r2SCAN predicts that tetragonal ZrPd3In2 [P4/mmm] has a unscreened plasma energy of free electrons of 4.66 eV, a least unscreened plasma energy over polarisations of 2.72 eV, a lowest plasmon of 12.21 eV, a plasmonic quality −ε1/ε2 at 633 nm of 0.72, a sunlight absorbed by an opaque piece of 41 % and a daylight through a 10 nm film of 37 %. r2SCAN predicts that orthorhombic LaYPd4 [Cmcm] has a unscreened plasma energy of free electrons of 2.92 eV, a least unscreened plasma energy over polarisations of 2.56 eV, a lowest plasmon of 10.12 eV, a sunlight absorbed by an opaque piece of 49 %, a daylight through a 10 nm film of 28 % and a width of hyperbolic range of 0.00 eV. r2SCAN predicts that SrNiCu3 [Cmcm] has a unscreened plasma energy of free electrons of 3.55 eV, a least unscreened plasma energy over polarisations of 3.27 eV, a lowest plasmon of 9.80 eV, a plasmonic quality −ε1/ε2 at 633 nm of 0.46, a sunlight absorbed by an opaque piece of 36 % and a daylight through a 10 nm film of 32 %. r2SCAN predicts that cubic TiNiZn2 [F-43m] has a unscreened plasma energy of free electrons of 2.91 eV, a lowest plasmon of 14.81 eV, an interband onset of 0.60 eV, a sunlight absorbed by an opaque piece of 45 %, a daylight through a 10 nm film of 27 % and a mean interband ε2 from 800 to 2500 nm of 35. r2SCAN predicts that orthorhombic Sr2Pd2ZnGa [Ibam] has a unscreened plasma energy of free electrons of 3.87 eV, a least unscreened plasma energy over polarisations of 1.83 eV, a lowest plasmon of 9.80 eV, a plasmonic quality −ε1/ε2 at 633 nm of 0.55, a sunlight absorbed by an opaque piece of 34 % and a daylight through a 10 nm film of 37 %. r2SCAN predicts that cubic ordered CoGa0.5Al0.5 [Fm-3m] has a unscreened plasma energy of free electrons of 4.24 eV, a lowest plasmon of 19.84 eV, a sunlight absorbed by an opaque piece of 48 %, a daylight through a 10 nm film of 28 % and a mean interband ε2 from 800 to 2500 nm of 22. r2SCAN gives hexagonal Ca2PtGa3 [P63/mmc] a unscreened plasma energy of free electrons of 3.60 eV, a least unscreened plasma energy over polarisations of 2.99 eV, a lowest plasmon of 13.76 eV, a plasmonic quality −ε1/ε2 at 633 nm of 0.13, a sunlight absorbed by an opaque piece of 43 % and a daylight through a 10 nm film of 23 %. r2SCAN gives orthorhombic Ca4PtZn3 [Pmm2] a unscreened plasma energy of free electrons of 3.98 eV, a least unscreened plasma energy over polarisations of 2.80 eV, a lowest plasmon of 10.78 eV, a plasmonic quality −ε1/ε2 at 633 nm of 1.0, a sunlight absorbed by an opaque piece of 32 % and a daylight through a 10 nm film of 44 %. r2SCAN predicts that FePd2 [Immm] has a unscreened plasma energy of free electrons of 6.11 eV, a least unscreened plasma energy over polarisations of 5.58 eV, a plasmonic quality −ε1/ε2 at 633 nm of 0.17, a sunlight absorbed by an opaque piece of 35 %, a daylight through a 10 nm film of 15 % and a width of hyperbolic range of 0.00 eV. r2SCAN gives tetragonal ZrTa3C4 [I4/mmm] a unscreened plasma energy of free electrons of 7.02 eV, a least unscreened plasma energy over polarisations of 6.23 eV, a lowest plasmon of 22.91 eV, a plasmonic quality −ε1/ε2 at 633 nm of 0.86, a sunlight absorbed by an opaque piece of 37 % and a daylight through a 10 nm film of 56 %. r2SCAN gives rhombohedral Sc3Rh4Sn [R-3m] a unscreened plasma energy of free electrons of 3.59 eV, a lowest plasmon of 12.68 eV, a sunlight absorbed by an opaque piece of 48 %, a daylight through a 10 nm film of 37 %, a width of hyperbolic range of 0.00 eV and a mean interband ε2 from 800 to 2500 nm of 34. r2SCAN+rVV10 gives tetragonal AgTe2Se [I4mm] a unscreened plasma energy of free electrons of 5.52 eV, a least unscreened plasma energy over polarisations of 2.74 eV, a lowest plasmon of 16.49 eV, a plasmonic quality −ε1/ε2 at 633 nm of 0.26, a sunlight absorbed by an opaque piece of 23 % and a daylight through a 10 nm film of 16 %. r2SCAN gives orthorhombic BaYPd2In4 [Amm2] a unscreened plasma energy of free electrons of 3.24 eV, a least unscreened plasma energy over polarisations of 3.04 eV, a lowest plasmon of 11.37 eV, a sunlight absorbed by an opaque piece of 42 %, a daylight through a 10 nm film of 22 % and a width of hyperbolic range of 0.00 eV. r2SCAN+rVV10 gives monoclinic Ca2Y3Se6 [C2/m] a unscreened plasma energy of free electrons of 2.82 eV, a least unscreened plasma energy over polarisations of 2.58 eV, a lowest plasmon of 1.19 eV, an interband onset of 3.09 eV, a width of clear window above plasmon of 1.89 eV and a sunlight absorbed by an opaque piece of 74 %. r2SCAN gives tetragonal Mg5IrAg4 [P4/mmm] a unscreened plasma energy of free electrons of 6.81 eV, a least unscreened plasma energy over polarisations of 6.66 eV, a lowest plasmon of 7.91 eV, a plasmonic quality −ε1/ε2 at 633 nm of 0.83, a sunlight absorbed by an opaque piece of 23 % and a daylight through a 10 nm film of 25 %. r2SCAN gives hexagonal CaAu3In2 [P6/mmm] a unscreened plasma energy of free electrons of 5.43 eV, a least unscreened plasma energy over polarisations of 4.44 eV, a lowest plasmon of 10.88 eV, a plasmonic quality −ε1/ε2 at 633 nm of 0.77, a sunlight absorbed by an opaque piece of 30 % and a daylight through a 10 nm film of 32 %.